Calculations on SiHCl2OH H-bonded to the nitrogen end of N≡C(C2H5) with B3LYP-D3(BJ) yield a Δr(X–H) of the donor of 1.50 pm.
With r²SCAN, we obtain for K2Zn2BeO4 in P-1 a crystallographic density Dx of 4.05 g/cm^3 and a cohesive energy of 4.06 eV atom⁻¹.
With r2SCAN+rVV10, we obtain for BaOsO5 in P4 a heat of formation of -1.7 eV atom⁻¹.
With r2SCAN+rVV10, we obtain for the (213) surface of rubidium tetrabromopalladate(II) in I4/mmm a surface energy σ of 0.2 J/m².
Calculations on Ge, doped with 10^20.11 cm⁻³ Ga, grown at 720 °C with HSE (25% exact exchange in Si, 33% in Ge) defect energies with mass action (remark: an upper limit) yield a log10 of the number of compensating elementary charges per cm³ of 12.
Calculations on Y2BiO4I in P4/mmm with HSE06 yield a calculated direct band gap of 3.08 eV.
With r²SCAN, we obtain for La2RuPd in Amm2 a heat of formation of -0.5 eV atom⁻¹.
Calculations on KPb4LaF12 in Cmmm with r²SCAN yield a crystallographic density Dx of 6.62 g/cm^3 and a cohesive energy of 4.52 eV atom⁻¹.